## NaZnAs (P4/nmm, tetragonal)
HSEsol results
computed band gap: 1.2 eV

## Ga₆P₅As (P4̄m2, tetragonal), +1% [100] uniaxial strain, lateral dimensions fixed
revPBE results
computed band gap: 1.5 eV